Computed values

Bi3Lu5ScTe3 (Cm)
functional: HSE06
theoretical E_gap: 0.00 eV

Ba3O7Sn2 (Cmmm)
functional: HSE06
theoretical E_gap: 3.43 eV